Simulation summary

ordered Mg<sub>0.5</sub>Zn<sub>0.5</sub>O (space group I4<sub>1</sub>/amd), -1.5% equibiaxial strain in (001) by WC => energy relative to the unstrained cell 4.428 meV/atom, mean in-plane stress, positive in tension -5.253 GPa
TaW3Mo4 (space group Pmmm), +1.5% biaxial strain in the (100) plane by HSE (remark: doubtful) => energy relative to the unstrained cell 12.94 meV/atom
fcc Ir (space group Fm-3m), +1.6% uniaxial strain along [110], other dimensions held by PET-MAD-S 1.6 (machine-learned potential) => energy relative to the unstrained cell 5.924 meV/atom, uniaxial stress, positive in tension 8.021 GPa
YScIn<sub>2</sub>N<sub>4</sub> (space group R-3m), +1.6% [0001] uniaxial strain by MACE-MPA-0 (machine-learned potential) => energy relative to the unstrained cell 1.965 meV/atom, uniaxial stress, positive in tension 3.089 GPa
MgHg5Se4Te2 (space group P3m1), +1% biaxial strain in the (0001) plane by r²SCAN => energy relative to the unstrained cell 1.490 meV/atom, mean in-plane stress, positive in tension 0.766 GPa
Y5InN6 (space group P2/m), +0.8% biaxial strain in the (010) plane by GGA-PBEsol => energy relative to the unstrained cell 1.989 meV/atom, mean in-plane stress, positive in tension 2.805 GPa
NaBC (space group P6<sub>3</sub>/mmc), -1.5% equibiaxial strain in (0001) by GGA-PBEsol => energy relative to the unstrained cell 8.018 meV/atom, mean in-plane stress, positive in tension -9.187 GPa
TiGeO4 (space group I-4m2), +2.4% biaxial strain in the (001) plane, other dimensions held by rigid-ion Morse (force field) => energy relative to the unstrained cell 19.39 meV/atom, mean in-plane stress, positive in tension 11.13 GPa
Bi2ScAlO6 (space group R3), +0.75% biaxial strain in the (0001) plane by r²SCAN => energy relative to the unstrained cell 1.405 meV/atom, mean in-plane stress, positive in tension 2.395 GPa
Ga<sub>5</sub>P<sub>2</sub>As<sub>2</sub>Sb (space group R3m), +0.5% equibiaxial strain in (10-10) by PET-OMAD-S (machine-learned potential) => energy relative to the unstrained cell 0.455 meV/atom, mean in-plane stress, positive in tension 0.642 GPa
In3Al2P2Sb3 (space group R3m), +3% uniaxial strain along [1-100] by HSE => energy relative to the unstrained cell 5.967 meV/atom, uniaxial stress, positive in tension 2.209 GPa
ilmenite-type MgGeO3 (space group R-3), +1% uniaxial strain along [0001] by GGA-PBEsol => energy relative to the unstrained cell 0.688 meV/atom, uniaxial stress, positive in tension 2.611 GPa